Simulation summary

formula & space group & system & functional & remark & result \\
\hline
ZnO & - & nearest-neighbor Cu_Zn–Na_Zn pair, charge 0, spin 1, about Cs symmetry, nucleus: Zn with 4 O at 1.95 to 2.04 Å, 3.23 Å from the atom with the most spin, mean of 2 alike & HSE06 & the isotropic part lacks core polarization & smallest-magnitude principal value of the ⁶⁷Zn hyperfine tensor -2.55 MHz; principal component of A(⁶⁷Zn) with the second-largest absolute value -3.40 MHz; zinc-67 hyperfine interaction along the principal axis of strongest coupling -4.47 MHz \\
Si0.5Ge0.5(100)-(2×1), with one H on each dimer atom & - & etch step (*Si)Ge(OH)3 + H2O(g) → *SiH + Ge(OH)4(g) (H2O breaking the last Ge-Si back bond; once the site has reacted with 2 H2O), at the Ge that starts bonded to O at 1.78, O at 1.79, O at 1.80 and Si at 2.39 Å, whose 2.39 Å bond breaks, 1.22 nm² cell & transition-state theory on HSE06-D3(BJ)//r²SCAN+rVV10 with a CCSD(T) cluster correction & r2SCAN+rVV10 missed its lab check on barriers; a lower path may exist; one random arrangement of the alloy & log10 of the elementary-step rate per free surface site in s⁻¹ from the gas at p = 1 Torr and T = 25 °C -28.0; log10 of the elementary-step rate per free surface site in s⁻¹ from the gas at p = 1 Torr and T = 250 °C -15.2; log10 of the elementary-step rate per free surface site in s⁻¹ from the gas at p = 1 Torr and T = 600 °C -8.3; log base 10 of the per-second reaction rate constant of the adsorbed species at 25 °C -24.0; log base 10 of the per-second reaction rate constant of the adsorbed species at 250 °C -8.7; log base 10 of the per-second reaction rate constant of the adsorbed species at 600 °C -0.6 \\
bare (111)-oriented iridium surface & - & surface Ir atom (bonded to 9 Ir, and to Cl of the adsorbate; level with the adsorbate-free surface's top heavy atom; one of 3 alike) beside the adsorbed product of the step TiCl4 → TiCl3* + Cl*, areal coverage of 0.98 per square nanometer & r²SCAN+rVV10 & the product may have lower forms & minimum bond distance r_min(Ir–Ir) 2.63 Å; longest Ir-Ir bond distance 2.80 Å; r(Ir_surf–Cl_ads) 2.52 Å \\
TaC & Fm3̄m & under uniaxial tension along [110], all other stress components relaxed & r2SCAN & past the first instability in r2SCAN & true stress at 40% tensile strain 63.1 GPa; true stress at 42.5% tensile strain 62.2 GPa; true stress at 45% tensile strain 61.1 GPa \\
substitutional F at the O site in a-InGaZnO with In:Ga:Zn = 1:3:2 & - & 3-fold O site, pre-defect distances 1.82/1.88 Å to Ga and 1.94 Å to Zn & HISS & a learned potential made the glass; not checked against measurements; one site in one model & Fermi level, counted upwards from the conduction band minimum, at which the ion takes two electrons and parts into a neutral O vacancy and a distant ion (charge +1) -0.17 eV \\
bare (111)-oriented silver surface & - & ordered monolayer of the amine C8H19N (R-NH2 → RNH2*, R = octyl), surface density 3.97 molecules per nm², 2 in each cell & optB88-vdW on rev-vdW-DF2 geometries & not checked against measurements; not every molecule is bonded to the surface & grafting energy per molecule from the vapour onto the ungrafted surface (favourable when negative) -1.35 eV \\
amorphous HfO2 with 6.7 OH per nm² & - & Cl atom (bonded to Hf of the surface) of reacted WCl6 (split into Cl5W (on Hf and O) and Cl (on Hf)), coverage 0.84 per nm² & PBEsol ΔSCF on r²SCAN+rVV10 geometries & its lab check passed, but had no case like this; one small patch, and a learned potential made the glass; other products may be lower & Cl 2p3/2 binding energy (referenced to the vacuum level of the adsorbate-free surface, calibrated to one measured line) 202.62 eV \\
extra Ti atom at an interstitial site inside free-standing monolayer TiS₃ & - & - & HSE06 & a charge is only barely stable & most positive thermodynamically stable charge 2 e; minimum stable charge state 0.00 e \\
amorphous SiO₂ with a surface OH density of 4.1 nm⁻² & - & band of the O-H stretch of OH bonded to Si (one mode per cell) at the reacting site before the step O-H* + O-Hf(OH)3* → (O)2Hf(OH)2* + H2O (earlier: HfCl4 binds at O-H and loses Cl as HCl, then H2O replaces the grafted group's Cl with OH, releasing HCl (three times)), lateral cell size 1.5 nm² & PBEsol & not checked against measurements; one small patch, and a learned potential made the glass & out-of-plane IR intensity per cell 21 km/mol \\
hydroxylated anatase TiO2(001), with 4.7 terminal OH per nm² & - & surface Ti atom (bonded to 5 O, and to F of the adsorbate; 1.3 Å below the adsorbate-free surface's top heavy atom; one of 2 alike) beside reacted F2 (split into 2 × F (on Ti)), coverage 0.78 per nm² & r²SCAN ΔSCF on r²SCAN+rVV10 geometries & its lab check passed, but had no case like this; the real surface's full reconstruction is left out; other products may be lower; less sure for a transition metal in a compound & ΔEB(Ti 2p3/2) relative to the substrate line 0.02 eV; initial-state contribution to the Ti 2p3/2 core-level shift relative to the substrate peak -0.37 eV; final-state component of the Ti 2p3/2 CLS (referenced to the substrate line) 0.39 eV \\
O vacancy complexed with NH near the a-Al₂O₃/β-Ga₂O₃(2̄01) heterointerface & - & d_int = 1.1 Å (in a-Al₂O₃, from interface #1) & TASK & one site in one model; a metastable level in HSE06; the glass itself may hold the carrier; the passivant doesn't stay bonded at the defect; includes a wider rearrangement of the stack; its depth differs with its charge; the same calculation in HSE06 missed its lab check & (+3/+2) CTL referenced to the VBM of β-Ga₂O₃ 0.73 eV \\
decomposition of CH₃CH₂OH* to CH₃CHOH* + H* over Ru(0001) in the presence of coadsorbed cyclopentadienyl (Cp) at 1.9 nm⁻² & - & simulation cell of 1.59 nm² in the surface plane & harmonic transition-state theory on optB88-vdW//rev-vdW-DF2 & the same calculation in rev-vdW-DF2 missed its lab check on clean surfaces' barriers & log10 of the forward rate coefficient in s⁻¹ at 200 °C 5.1; log10 of the forward rate coefficient in s⁻¹ at 300 °C 6.4; log10 of the forward rate coefficient in s⁻¹ at 400 °C 7.3; base-10 logarithm of the per-site reverse rate constant in s⁻¹ at 300 °C and unit coverages 5.6 \\
structurally amorphous Ti₃₆Al₂₄O₄₀ & - & static configuration from a melt quench & LDA + Kubo-Greenwood on PBEsol geometries & the same calculation in r2SCAN missed its lab check on glasses; the true value may be far higher, owing to localization; its elements have begun to separate, so it may depend on the cell's size; not fully relaxed; a learned potential made the glass & ρ(T → 0) 376 μΩ·cm \\
Si vacancy with added H near the interface of amorphous SiO₂ on amorphous InGaZnO₄ & - & d_int = 1.8 Å (in a-SiO₂, from interface #1) & r2SCAN & one site in one model; includes a wider rearrangement of the stack; an unsure charge correction; the passivant doesn't stay bonded at the defect; the defect moves or rebonds away from this site; not checked against measurements & H binding energy with EF at the conduction band edge of a-InGaZnO₄ (free-atom reference, positive = bound) 4.72 eV \\
bare W(110) & - & band of the W-O stretch of O bonded to Mo and W (mixed with the Mo-O stretch of O bonded to Mo and W; one mode per cell) at the reacting site after the step MoOCl4 → MoOCl3* + Cl*, 1.1 nm² cell & r²SCAN+rVV10 & the product may have lower forms & bond length averaged over the stretching bonds 1.879 Å; bond-projected interatomic force constant in Cartesian coordinates 15.8 eV/Å² \\
amorphous GaF₃ (a-GaF₃) & - & ligand transfer F* + Hacac → acac* + HF, which hands acac to a top Ga atom (originally bonded to 5 F), lateral cell area of 1.39 nm² & r²SCAN+rVV10 & one site of one small amorphous model; other bonds change too; the product has a lower form & ΔE_ZPE for the reaction, from isolated reactants to isolated products -0.09 eV \\
antipolar o-HfO₂ (Pbca) with Ce substituted at 12.5% of the cation sites & - & +2% biaxial strain relative to the polar phase's (001) plane, lowest-energy orientation for this phase, one Hf₂₈Ce₄O₆₄ SQS cell & r²SCAN+rVV10 & - & effective coordination number of Ce 6.8; average bond length of Ce 2.280 Å; effective coordination number of Hf 6.8; average bond length of Hf 2.152 Å; effective coordination number of O 3.4; average bond length of O 2.162 Å \\
zinc-blende ZnSe & F-43m & In on Zn's site next to Li on Zn's site, charge 0, atom: Li with 4 Se at 2.45 to 2.49 Å, part of the defect & r2SCAN & - & ground-state partial charge on lithium from Bader analysis 0.84 e \\
F* on Si-terminated tetragonal MoSi₂(112) pre-covered with 16.9 F nm⁻² & - & simulation cell of 1.24 nm² in the surface plane & rev-vdW-DF2 & this method missed its lab check on clean surfaces; the surface itself rearranges; the layer has a lower arrangement that the search missed; may include a further rebuilding of the surface & E_ads (negative if bound) -4.52 eV; E_ads − E_ads(clean surface), positive if weaker 1.09 eV \\
Bi solute at the CSL-matched Cu(111)‖Ti(0001) interface & - & most strongly compressed Cu site, area per solute 0.66 nm², surface cells matched 4:3, θ = 30°, ε(Ti) = -0.6% and -0.6% & r2SCAN & not checked against measurements; an idealized interface, with no sites tried inside the Ti & segregation energy relative to a substitutional site in bulk Cu (negative = favorable segregation) -0.16 eV \\
monolayer MoS2, with one top S in 16 missing & - & etch step XeF2(g) → F (held as an anion, near the surface but with no covalent bond to it) + F (on 3 Mo) + Xe (near the surface, with no covalent bond to it) (XeF2 breaking its Xe-F bond), 1.40 nm² cell & RPBE//r²SCAN+rVV10 & not checked against measurements & relative energy of the product (separated reactants = 0) -1.23 eV \\
interstitial hydrogen in amorphous indium tin oxide (In:Sn = 5:1) & - & q = -1, H–In = 1.87 and 1.89 Å, nearest O at 2.69 Å from H & r2SCAN & a learned potential made the glass; this method's wavenumbers just missed their lab check & frequency of the highest harmonic H mode 1606 cm⁻¹; Bader charge of H -0.44 e \\
amorphous In-Ga-Zn-O (In:Ga:Zn = 2:1:1) & - & O atom (bonded to 3 In and 1 Zn; 3.49 Å from the defect) at interstitial H (charge -1; as a hydroxyl; nearest metals Zn at 2.4 Å, Zn at 2.4 Å, Ga at 2.8 Å, In at 2.9 Å and Ga at 3.0 Å) & LAK on r²SCAN geometries & such values missed their lab check; a learned potential made the glass; it may ionize in a larger cell; metals trap two of the electrons, and in HSE06 such forms are almost never as stable as charge +1 & C_Q(¹⁷O) -0.73 MHz \\
IrSi & Pnma & migration of the P interstitial, in its equilibrium configuration P kicks out a host Si atom and occupies its site & PBEsol on rescaled r²SCAN geometries & not checked against measurements; the lowest interstitial has a host atom off its site, which may take a high barrier to reach; in the undisturbed crystal it would dissolve less, bind to vacancies more strongly and perhaps move faster; one hop wasn't confirmed by a DFT saddle, so a barrier may be higher & migration barrier for 3D diffusion without ZPE correction 1.49 eV; activation energy for three-dimensional migration including r2SCAN zero-point energy 1.48 eV \\